First-principles data

When RbZnP (P4/nmm, No. 129) is calculated with LDA, the volume is 22.4 Å³/atom.
When CaNi4S6O2 (R-3m, No. 166) is calculated with PBEsol, the magnetic moment is 0.06 μB/atom.
We ran LDA on Pt3B2 (R-3c) and found that its density of states within about 0.2 eV of the Fermi level is 0.143 states/eV per atom.
When LaInTe2 (Amm2, No. 38) is calculated with PET-OMAD-S (machine-learned potential) (remark: without LO-TO splitting), the highest zone-center phonon is 146 cm-1.
When MgZrIrIn (F-43m, No. 216) is calculated with PBEsol, the calculated smallest direct gap is 1.292 eV.
We ran PBEsol on AgCuHgGeSe4 (I-4, No. 82) and found that its lowest optical phonon at the zone centre (negative if imaginary) is 25.14 cm⁻¹.
We ran BLYP on Zr3BN (R-3, No. 148) (remark: doubtful: it includes the strain energy of another functional's geometry) and found that its formation energy is -0.85 eV/atom.
We ran r2SCAN on Ni2GeO4 (Fd-3m, No. 227) (under biaxial strain of +2% in the (001) plane, other dimensions fixed) (remark: without LO-TO splitting) and found that its highest zone-center phonon is 700 cm-1.
We ran BLYP on Ca2Ag (I4/mmm, No. 139) and found that its elastic constant C13 is 22.58 GPa, its elastic constant C33 is 43.30 GPa, its elastic constant C44 is 18.28 GPa, its Poisson's ratio (Hill average) is 0.295, its longitudinal speed of sound in a polycrystal is 3.819 km/s and its transverse speed of sound in a polycrystal is 2.061 km/s.
When InGaAl2Sb4 (P-4m2, No. 115) is calculated with PBEsol (remark: doubtful), the lattice thermal conductivity along the c axis at 300 K is 12.66 W/(m K).
We ran MACE-MPA-0 (machine-learned potential) on ZrPt3B (Pm-3m, No. 221) and found that its formation energy is -0.47 eV/atom.
When Ba2LaTaS6 (R-3) is calculated with r2SCAN, the volume is 27.2 Å³/atom.
We ran r2SCAN+D3(BJ) on Ag2SnBr6 (R-3) (at 4 GPa) and found that its volume is 24.9 Å³/atom.
We ran DD-PBE0 on Ba2InO3F (P4/nmm, No. 129) ((001) biaxial strain, ε = +1%) and found that its calculated smallest direct gap is 5.292 eV.
When Cd2Mg2SeTe3 (P3m1, No. 156) is calculated with HISS+SOC, the calculated band gap is 2.06 eV.
When MgZnO2 (P63mc, No. 186) is calculated with PET-MAD-S 1.6 (machine-learned potential), the volume is 11.8 Å³/atom.
When Ti2Te (P63/mmc, No. 194) is calculated with BEEF-vdW, the volume is 20.2 Å³/atom.
When α-Al4SiC4 is calculated with HSE06 (remark: without LO-TO splitting), the highest zone-center phonon is 928 cm-1.
We ran HSE06 on In7AlP8 (F-43m) and found that its calculated band gap is 1.71 eV.
We ran PBEsol on Pb2Ge2STe3 (R3m, No. 160) ((0001) biaxial strain, ε = +1.2%) (remark: without LO-TO splitting) and found that its highest zone-center phonon is 192 cm-1.
When Pd3Au (I4/mmm, No. 139) (P = 8 GPa) is calculated with PBEsol, the volume is 14.6 Å³/atom.
We ran PBEsol on wurtzite SiGe (P63mc, No. 186) and found that its volume is 21.2 Å³/atom.
We ran HSE06 on Sn3Ge2Si (I-4m2, No. 119) and found that its formation energy is 0.07 eV/atom.
We ran r2SCAN on Nb2VAu9 (P-3m1, No. 164) (remark: doubtful: two programs disagree under PBEsol) and found that its density of states within about 0.4 eV of the Fermi level is 0.800 states/eV per atom.
We ran HSE06 on HgZnTe2 (I-42d, No. 122) (P = 4.5 GPa) and found that its lattice constant a is 6.185 Å, its lattice constant c is 12.29 Å, its density is 7.363 g/cm³, its mean distance to the nearest neighbour is 2.632 Å, its shortest distance from Te to its first shell of neighbours is 2.589 Å and its longest distance from Te to its first shell of neighbours is 2.761 Å.
When LaY3Sc4Sb4 (I4mm, No. 107) is calculated with SevenNet-l3i5 (machine-learned potential), the bulk modulus is 69 GPa.
When Y6Pt3AlGa2 (C2, No. 5) is calculated with HSE06, the density of states within about 0.4 eV of the Fermi level is 0.597 states/eV per atom and the energy of mixing from Y2PtAl and Y2PtGa in the Amm2 structure is -1.531 meV/atom.
We ran HSE06 on HfNb2WO10 (P4mm, No. 99) and found that its calculated smallest direct gap is 3.177 eV.
When BaLaAu2As2 (P-3m1, No. 164) is calculated with PBEsol, the resistivity times mean free path, ρλ (in the basal plane) is 19.91 10⁻¹⁶ Ω m², the Poisson's ratio (Hill average) is 0.292, the longitudinal speed of sound in a polycrystal is 3.629 km/s, the transverse speed of sound in a polycrystal is 1.966 km/s and the elastic Debye temperature is 223.7 K.
When Cs2AgRhH6 (P-3m1, No. 164) is calculated with HISS, the calculated smallest direct gap is 4.067 eV, the hole mass (harmonic mean over directions) is 1.293 m_e, the shear modulus (Hill average) is 8.98 GPa, the Young's modulus (Hill average) is 23.36 GPa, the elastic constant C11 is 29.97 GPa and the elastic constant C12 is 12.25 GPa.
We ran r2SCAN on Pb4MgS4Se (R-3m, No. 166) and found that its calculated smallest direct gap is 0.913 eV.
We ran PBEsol on Ag2CaSnCl6 (R3) (remark: doubtful) and found that its hole mass (harmonic mean over directions) is 1.389 m_e.